Computed values

According to HSE06+SOC, holes in monoclinic TeSe4 (Cc) has a Seebeck coefficient at 600 K and a carrier concentration of 1e+18 cm⁻³ of 619 μV/K, a Seebeck coefficient at 600 K and a carrier concentration of 1e+19 cm⁻³ of 420 μV/K, a Seebeck coefficient at 600 K and a carrier concentration of 1e+20 cm⁻³ of 223 μV/K and a Seebeck coefficient at 600 K and a carrier concentration of 1e+21 cm⁻³ of 52 μV/K.

At the HSE06+SOC level, free carriers (electrons) in rhombohedral Ag2HfTeO6 (R3) shows a Seebeck coefficient at 600 K and a carrier concentration of 1e+18 cm⁻³ of -460 μV/K, a Seebeck coefficient at 600 K and a carrier concentration of 1e+19 cm⁻³ of -266 μV/K and a Seebeck coefficient at 600 K and a carrier concentration of 1e+20 cm⁻³ of -102 μV/K.

At the r2SCAN+SOC level, free carriers (electrons) in monoclinic Ba2TiS4 (P2_1/m) shows a Seebeck coefficient at 600 K and a carrier concentration of 1e+18 cm⁻³ of -689 μV/K, a Seebeck coefficient at 600 K and a carrier concentration of 1e+19 cm⁻³ of -491 μV/K, a Seebeck coefficient at 600 K and a carrier concentration of 1e+20 cm⁻³ of -293 μV/K and a Seebeck coefficient at 600 K and a carrier concentration of 1e+21 cm⁻³ of -108 μV/K.

According to HSE, free carriers (electrons) in tetragonal CsNdTa2O7 (P4/mmm) has a Seebeck coefficient at 600 K and a carrier concentration of 1e+18 cm⁻³ of -531 μV/K, a Seebeck coefficient at 600 K and a carrier concentration of 1e+19 cm⁻³ of -333 μV/K, a Seebeck coefficient at 600 K and a carrier concentration of 1e+20 cm⁻³ of -143 μV/K and a Seebeck coefficient at 600 K and a carrier concentration of 1e+21 cm⁻³ of -38 μV/K.

At the HSE06+SOC level, free carriers (electrons) in anti-Ruddlesden-Popper Ba4Bi2O shows a Seebeck coefficient at 600 K and a carrier concentration of 1e+18 cm⁻³ of -385 μV/K, a Seebeck coefficient at 600 K and a carrier concentration of 1e+19 cm⁻³ of -218 μV/K and a Seebeck coefficient at 600 K and a carrier concentration of 1e+20 cm⁻³ of -84 μV/K.

At the r2SCAN+SOC level, holes in rhombohedral Ca3WO6 (R-3) (remark: The holes are so heavy that they may hop rather than move in bands, which the calculation assumes) shows a Seebeck coefficient at 600 K and a carrier concentration of 1e+18 cm⁻³ of 830 μV/K, a Seebeck coefficient at 600 K and a carrier concentration of 1e+19 cm⁻³ of 632 μV/K, a Seebeck coefficient at 600 K and a carrier concentration of 1e+20 cm⁻³ of 433 μV/K and a Seebeck coefficient at 600 K and a carrier concentration of 1e+21 cm⁻³ of 235 μV/K.

According to HSE06+SOC, holes in rhombohedral Ca3MoO6 (R-3) (remark: The holes are so heavy that they may hop rather than move in bands, which the calculation assumes) has a Seebeck coefficient at 600 K and a carrier concentration of 1e+18 cm⁻³ of 827 μV/K, a Seebeck coefficient at 600 K and a carrier concentration of 1e+19 cm⁻³ of 628 μV/K, a Seebeck coefficient at 600 K and a carrier concentration of 1e+20 cm⁻³ of 430 μV/K and a Seebeck coefficient at 600 K and a carrier concentration of 1e+21 cm⁻³ of 232 μV/K.

At the r2SCAN+SOC level, free carriers (electrons) in tetragonal GaTaO4 (I4_1md) shows a Seebeck coefficient at 600 K and a carrier concentration of 1e+18 cm⁻³ of -595 μV/K, a Seebeck coefficient at 600 K and a carrier concentration of 1e+19 cm⁻³ of -397 μV/K, a Seebeck coefficient at 600 K and a carrier concentration of 1e+20 cm⁻³ of -207 μV/K and a Seebeck coefficient at 600 K and a carrier concentration of 1e+21 cm⁻³ of -67 μV/K.